At the rev-vdW-DF2 level, HMe-amd adsorbed on Si-terminated NiSi2(111) (HMe-amd: N,N'-dimethylacetamidine) shows a d(N_ads–Si_surf), shortest of 1.90 angstrom, a longest C-N bond length in the adsorbate of 1.47 angstrom and an internal C-C bond length of the adsorbate of 1.50 angstrom.
According to DFT (r2SCAN), a Ga atom (bonded to 4 O at 1.82 to 1.92 Å) in amorphous oxide with a metal composition of In:Ga:Zn = 1:3:6 (sample 1, generated by quenching, no defect introduced) (remark: such values missed their lab check; a learned potential made the glass) has a quadrupole interaction constant C_Q of the ⁷¹Ga nucleus of 26.6 MHz and an electric-field-gradient (EFG) asymmetry η of 0.62.
According to transition-state theory on HSE06-D3(BJ)//r2SCAN+rVV10 with a ωB97M-V cluster correction, the etch step (*Si)3SiBr + H2O(g) → (*Si)2SiBr(OH) + *SiH (H2O breaking the Si-Si back bond) on Si(111) surface with each topmost Si atom bonded to one Br atom (1.15 nm² supercell) (remark: r2SCAN+rVV10 missed its lab check on barriers; a higher saddle may lie on the way) has a base-10 logarithm of the reaction rate in s⁻¹ per unoccupied site, starting from the gaseous reactant at 1 Torr and 25 °C of -44.2, a base-10 logarithm of the reaction rate in s⁻¹ per unoccupied site, starting from the gaseous reactant at 1 Torr and 250 °C of -24.5 and a base-10 logarithm of the reaction rate in s⁻¹ per unoccupied site, starting from the gaseous reactant at 1 Torr and 600 °C of -13.9.
At the DFT (PBEsol) level, layered hexagonal (held flat) ZnO with Ca on 8.33% of the cation sites (stress-free, one quasi-random Zn44Ca4O48 cell) (remark: the same calculation in HSE06 missed its lab check) shows a calculated band gap (counting any defect levels) of 1.1 eV.
According to RPA@PBEsol//r2SCAN+rVV10, AlMe3 adsorbed on bare NiSi(010), in the setting Pnma, whose b is the shortest axis (non-dissociative adsorption, θ = 0.89 nm⁻²) (remark: not checked against measurements; the thin slab distorts; counts from the monomer, though the vapour can be largely dimers; the surface is metastable, as it has a lower form; at best metastable, as a reacted form is lower in r2SCAN+rVV10) has an adsorption energy (negative if bound) of -0.79 eV.
At the DFT (r2SCAN) level, an O atom (bonded to 2 In and 1 Ga; to 3 In and 1 Ga without the defect; 1.97 Å from the defect) at interstitial H (charge -1; as a hydroxyl; nearest metals Zn at 2.4 Å, In at 2.6 Å, In at 2.6 Å, Zn at 2.8 Å and In at 3.2 Å) in non-crystalline InGaZnO<sub>4</sub> (remark: not checked against measurements; a learned potential made the glass; it may ionize in a larger cell; metals trap two of the electrons, and in HSE06 such forms are almost never as stable as charge +1; includes a lasting rearrangement of the glass; without the cell's charged background, about 0.2 eV higher per unit of positive charge; with the core hole its sign may differ) shows an initial-state O 1s binding energy relative to the average for oxygen in the defect-free film of 0.30 eV and an initial-state chemical shift of the O 1s XPS binding energy from the same atom's defect-free value of -0.39 eV.
According to r2SCAN-D4//ωB97X-D3(BJ), the gas-phase electron-impact dissociative ionization Zn(allyl) + e⁻ → Zn⁺ + allyl + 2e⁻ (remark: not checked against measurements) has a thermodynamic threshold (T = 0 K) of 9.53 eV.
At the r2SCAN+rVV10//rev-vdW-DF2 level, Ru(OH)* → Ru* + OH* on the Ru(10-11) surface (remark: the same calculation in rev-vdW-DF2 missed its lab check) shows an energy barrier for the surface reaction from the adsorbed initial state of 0.74 eV.
According to rev-vdW-DF2, the reaction Ni(EtCp)2(g) + 3 AlH3(N(CH3)3)(g) → NiAl3(s) + 2 cyclo[C(CHCH3)CHCHCHCH](g) + 3 N(CH3)3(g) + 11/2 H2(g) (remark: this method missed its lab check, putting depositions too far uphill) has a reaction energy from total electronic energies of -0.18 eV, a reaction Gibbs energy at 200 °C with all gaseous species at partial pressures of 1 bar of -4.54 eV, a reaction Gibbs energy at 300 °C with all gaseous species at partial pressures of 1 bar of -5.35 eV and a reaction Gibbs energy at 400 °C with all gaseous species at partial pressures of 1 bar of -6.16 eV.
According to r2SCAN+SOC, LaPt<sub>4</sub>In (No. 216) (crystal structure from r2SCAN) has a v<sub>F</sub> (Fermi-surface average) of 4.22 ×10⁵ m/s.
According to DFT (r2SCAN), Ru substituting for Ni in nickel monoaluminide (No. 221) (chemical potentials bounded by the elemental phases or spontaneous vacancy formation, competing compounds not considered) (remark: not checked against measurements) has a dissolution energy of Ru from bulk Ru (Ni-rich) of -0.09 eV and a dissolution energy of Ru from bulk Ru (Al-rich) of -1.14 eV.
At the rev-vdW-DF2 level, ethyl mercaptan adsorbed on the clean (100) surface of copper (non-dissociative adsorption, θ = 0.99 nm⁻²) shows a length of the shortest adsorbate-to-surface S-Cu bond of 2.30 angstrom.
At the PBE0-D3(BJ) level, the gas-phase reaction NiCl2(NH2Me) → NiCl2 + MeNH2 shows a r(Ni-N), leaving ligand, reactant geometry of 2.018 angstrom, a summed Wiberg-Mayer bond order to the departing ligand of 0.34, a compliance-based force constant of the bond that breaks of 136 N/m, a Bader charge of the leaving ligand in the reactant of 0.18 e and a vertical electronic dissociation energy (unrelaxed fragments) of 154 kJ mol⁻¹.
According to rev-vdW-DF2, adsorbed CHC on Si–Ti-terminated C54-TiSi<sub>2</sub>(131) (lattice constants ordered a < b < c) has a d(C_ads–Ti_surf), shortest of 1.98 angstrom, a d(C_ads–Si_surf), shortest of 1.88 angstrom, an internal C-C bond length of the adsorbate of 1.44 angstrom and an intra-adsorbate C–H bond length of 1.11 angstrom.
According to rev-vdW-DF2//r2SCAN+rVV10, the etch step (*N)2(*NH)SiF + H2(g) → (*N)2SiHF···*NH2 (H2 adding across the Si-N back bond (to *NH)) on β-Si<sub>3</sub>N<sub>4</sub>(0001) surface with 6.0 NH<sub>2</sub> and 6.0 NH groups per nm² (surface unit cell of 1.50 nm²) (remark: r2SCAN+rVV10 missed its lab check on barriers) has an intrinsic activation energy (relative to the adsorbed reactant) of 2.62 eV, an E<sub>TS</sub> − E<sub>separated</sub> reactants of 2.59 eV and a reverse activation barrier, E<sub>a</sub>,rev of 0.89 eV.
At the r2SCAN + Boltzmann transport with a constant mean free path level, YMoC<sub>2</sub> (No. 62) (r²SCAN geometry, b < a < c setting) (remark: not checked against measurements) shows a transverse orbital magnetoresistance ratio averaged over three axes for field times mean free path of 100 T nm of 2.2 %, a transverse orbital magnetoresistance ratio averaged over three axes for field times mean free path of 1000 T nm of 60 %, a longitudinal orbital MR (three-axis average, field × mean free path = 100 T nm) of 0.89 % and a longitudinal orbital MR (three-axis average, field × mean free path = 1000 T nm) of 19 %.
At the r2SCAN with HSE06 band edges level, a H interstitial defect in cubic boron nitride (optimal growth conditions for doping, H at -0.71 eV on a chemical-potential scale where the pure element is 0) (remark: not checked against measurements) shows a defect formation energy at the valence band maximum (q = +1) of 1.99 eV, a defect formation energy at the valence band maximum (q = 0) of 5.91 eV, a defect formation energy at the valence band maximum (q = -1) of 10.05 eV and a defect formation energy at mid-gap of 4.88 eV.
According to transition-state theory on r2SCAN+rVV10, the reaction Mo(C6H6)* + H2 → Mo(H2)* + C6H6 (with the co-reactant's H-H bond parted) on amorphous Al2O3 with 7.2 OH per nm², carrying the product of Mo(C6H6)2 → Mo(C6H6)* + C6H6 (1.11 nm² cell, gas at 10 Pa) (remark: not checked against measurements; an upper limit; its electronic state is in doubt; one patch of a glass that a learned potential made; the adsorbed product is no minimum; the precursor's own reaction is doubtful; the slab has a lower form) has a −k<sub>B</sub> d ln k<sub>des</sub>/d(1/T) of the gaseous product at 250 °C of 0.63 eV, a log10 of the frequency factor for desorption of the gaseous product in s⁻¹ at 250 °C of 15.3 and a log10 of the first-order rate constant for desorption of the gaseous product in s⁻¹ at 250 °C of 9.3.
At the ωB97X-D3(BJ) level, the reactant complex of the gas-phase oxidative addition RhCp(CO) + SiH2Cl2 → RhH(SiHCl2)Cp(CO) (2S+1 = 1) shows an entropy relative to the separated reactants at 298 K and 1 bar of -173.8 J/(mol K), a length of the extra rhodium-chlorine bond connecting the two reaction partners of 2.39 angstrom, a Mayer bond order for the additional inter-reactant Rh-Cl bond of 0.48 and a Hirshfeld charge of the first reactant fragment of 0.11 e.
According to ωB97M-V/SMD//B3LYP-D4, Si-N bond breaking by acid hydrolysis (H<sub>3</sub>O⁺, aqueous) in the Si(CH<sub>3</sub>)<sub>3</sub>-NHSiH<sub>3</sub> cluster model of SiCN (3 added explicit waters, c(etchant) = 1 mol/L, along the associative path) (remark: this method missed its lab check; ωB97M-V's Si-N barriers are far below those from measured etch rates) has a ΔG‡ at 25 °C (maximum rise in G from the reactants or any prior minimum) of 32.5 kJ mol⁻¹, a decadic logarithm of the Eyring–Polanyi rate per bond in s⁻¹ at 25 °C with etchant at 1 mol dm⁻³ of 7.1 and a log10 k<sub>Eyring</sub> (second order, per bond, k in L mol⁻¹ s⁻¹, dilute limit, 25 °C) of 7.1.
According to DD-r2SCAN, a defect pair of As substituting for Ge and an O vacancy in argutite (germanium(IV) oxide) (minimum-energy configuration at every charge state) (remark: not checked against measurements) has a trace of the relaxation volume tensor for q = -1, E<sub>F</sub> at the VBM of 6.3 Å^3, a relaxation volume in charge state -1 with the Fermi level at the conduction band minimum of -2.1 Å^3, a dE_f/dε_∥ ((001) biaxial strain, tension positive, charge state -1, E<sub>F</sub> = E<sub>VBM</sub>) of -159 meV/% and a slope of defect formation energy vs. tensile strain, uniaxial stress along [100], charge -1, Fermi level at the valence band edge of -42 meV/%.
According to DFT (r2SCAN), a Ga atom (neighbours O at 1.84, 1.86 and 1.97 Å; nearest metal Zn at 3.02 Å; 1.81 Å from the defect) with the most spin in its sphere at an O vacancy (charge +1; the missing O was bonded to 2 Ga and 1 Zn; nearest metals Ga at 1.8 Å, Zn at 2.0 Å, Ga at 2.7 Å, Ga at 3.2 Å and Ga at 3.7 Å) in amorphous GaZnO_x (Ga/Zn = 5/1) (remark: a learned potential made the glass; this form is never the stable one in HSE06) has an atomic s spin population ρ<sub>s</sub> in the PAW sphere of 0.133 electrons, a p-electron spin moment of the atom within its PAW sphere of 0.108 electrons and a net spin of d character in the atom's projector augmented-wave sphere of 0.002 electrons.
According to r2SCAN+rVV10, lone Ca atom on a substrate-free pristine 1T-TiS<sub>2</sub> single layer (TS for passing through the sheet) has a perpendicular distance from the mid-plane of the sheet of 0.06 angstrom, a Q<sub>B</sub>(Ca) of 1.41 e, a Hirshfeld spin population of Ca, N↑ − N↓ of 0.00 μB, a spin moment of the whole cell (N↑ − N↓) of 0.01 μB, a r<sub>min</sub>(Ca–S) of 2.66 angstrom and a r<sub>min</sub>(Ca–Ti) of 2.69 angstrom.
At the PBEsol ΔSCF on r2SCAN+rVV10 geometries level, a surface Co atom (bonded to 9 Co, and to B of the adsorbate; level with the adsorbate-free surface's top heavy atom; one of 3 alike) beside reacted BCl3 (split into BCl (on Co) and 2 × Cl (on Co)) on bare (0001)-oriented cobalt surface (at a coverage of 1.19/nm²) (remark: its lab check passed, but had no case like this; other products may be lower; about the mean of a spin-split line) shows a ΔBE(Co 2p3/2) vs. the substrate peak of -0.13 eV.
At the PBE0-D3(BJ)/SMD//B3LYP-D4 level, Si–Ge bond cleavage by aqueous HF<sub>2</sub>⁻ in Si(OSiH<sub>3</sub>)<sub>2</sub>(GeH<sub>3</sub>)-GeH<sub>3</sub> (a cluster model of SiGe beneath its native oxide) (3 added explicit waters, c(etchant) = 1 mol/L, along the associative path) (remark: this method missed its lab check) shows a G(product complex) − G(separated reactants) at 25 °C of -70.9 kJ mol⁻¹.
According to scalar-relativistic ωB97M-V, the Cu–Ag pair (neutral atoms, isolated) (most stable electronic state found, E = 0 for the dissociated atoms) (remark: not checked against measurements) has an E<sub>int</sub> at R = 1.3 Å of 37.44 eV, an E<sub>int</sub> at R = 1.4 Å of 23.25 eV, an E<sub>int</sub> at R = 1.5 Å of 14.07 eV, an E<sub>int</sub> at R = 1.6 Å of 8.141 eV, an E<sub>int</sub> at R = 1.8 Å of 1.836 eV and an E<sub>int</sub> at R = 2 Å of -0.722 eV.
According to DD-RSH-CAM, Mo on Al's site in In3AlAs4 (P-43m) (an ordered alloy) has a maximum stable charge state of 1 e and a lowest stable net charge of 0.00 e.
According to r2SCAN+rVV10, TiCl4 adsorbed on bare WC(0001), ending in W (coverage 1.14 per nm², intact) (remark: at best metastable, as a reacted form is lower in r2SCAN+rVV10) has a substrate deformation energy E<sub>def</sub>,sub of 0.70 eV, a ΔE<sub>def</sub> of the adsorbate of 3.63 eV, an interaction energy (E<sub>int</sub>) of the distorted fragments, adsorbate and surface of -6.87 eV, a nonlocal dispersion contribution to the adsorption energy of -0.80 eV, a ZPE change on adsorption of 0.00 eV and a top harmonic vibrational wavenumber of the adsorbate of 340 cm^-1.
According to r2SCAN+rVV10//rev-vdW-DF2, the formation of 2 H* from surface-bound H<sub>2</sub> on the (110) facet of Mo with (CH<sub>3</sub>)<sub>3</sub>CN already adsorbed at an areal density of 1.7 nm⁻² (1.75 nm² surface supercell) (remark: not checked against measurements) has a ΔE<sub>rxn</sub> (species adsorbed separately) of -1.27 eV.
At the DD-r2SCAN level, a defect pair of Mg substituting for Si and a H interstitial defect in low quartz (silicon(IV) oxide) (net magnetization 1 μB (q = 0), 0 μB (q = -1)) (remark: such values missed their lab check) shows an E<sub>rel</sub> (q = 0, from the q = -1 geometry) of 1.66 eV, a Huang–Rhys factor in charge state 0, starting from the geometry of charge state -1 of 44, an effective vibrational quantum ħΩ at charge 0 along the generalized coordinate Q between charge states 0 and -1 of 32 meV, an E<sub>rel</sub> (q = -1, from the q = 0 geometry) of 1.88 eV, a Huang–Rhys factor in charge state -1, starting from the geometry of charge state 0 of 48 and an effective vibrational quantum ħΩ at charge -1 along the generalized coordinate Q between charge states 0 and -1 of 34 meV.
According to r2SCAN+rVV10//rev-vdW-DF2, PF<sub>3</sub>/t-MoSi<sub>2</sub>(112) (Si-terminated) (remark: the same calculation in rev-vdW-DF2 missed its lab check) has an adsorption energy E<sub>ads</sub> (negative = bound) of -0.60 eV and a formation energy taking HF(g), PH<sub>3</sub>(g) and H<sub>2</sub>(g) as reference states of -2.00 eV.
According to LAK on r2SCAN geometries, In<sub>2</sub>O<sub>3</sub>:Tl (Ia-3, [Tl] = 9.5×10²⁰ cm⁻³, 3.12% of In sites) (ordered array of neutral impurities, 6 nearest-neighbor O, pure host's r2SCAN lattice, local symmetry 2, spin-orbit coupling neglected) (remark: not checked against measurements; another form is close in energy, and other methods may prefer it) has a dopant-induced VB edge shift (host-core reference) of 0.005 eV, a fraction of spectral weight preserved at the valence band edge of 99 %, a fraction of the valence band edge state on thallium of 1.1 %, a conduction-band shift ΔE<sub>c</sub> relative to the undoped crystal, aligned at the host cores of -0.078 eV, a Bloch spectral weight of the CB edge of 99 % and a CBM weight on Tl of 4.4 %.